Computed values

According to r2SCAN, Ba2ZnGa2 (C2/m) has an occupation n_5p per Ba atom of 5.9, a mean energy of the filled barium 5p states measured from the Fermi level of -13.95 eV, an occupation n_3d per Zn atom of 10, a mean energy of the filled zinc 3d states measured from the Fermi level of -7.18 eV, an occupation n_4s per Ga atom of 1.5 and a mean energy of the filled gallium 4s states measured from the Fermi level of -5.86 eV.
At the r2SCAN level, trigonal Sr$_{3}$Mn$_{2}$Cu$_{2}$As$_{4}$ (P$\bar{3}$m1, No. 164) shows an occupation n_4p per As atom of 4.7 and a centre of gravity of the occupied As 4p states with respect to the top of the valence band of -3.16 eV.
According to r²SCAN+rVV10, monoclinic Ag(C$_{6}$H$_{4}$N$_{2}$)$_{2}$(NO$_{3}$) (C2, No. 5) has a minimum C–H interatomic distance of 1.08 Å, a minimum C–N interatomic distance of 1.16 Å, a minimum O–N interatomic distance of 1.25 Å, a distance between nearest carbon atoms of 1.38 Å and a minimum Ag–N interatomic distance of 2.20 Å.
At the r²SCAN+rVV10 level, trigonal SiTe (P$\bar{3}$m1, No. 164) shows a V/N of 25.8 Å^3/atom.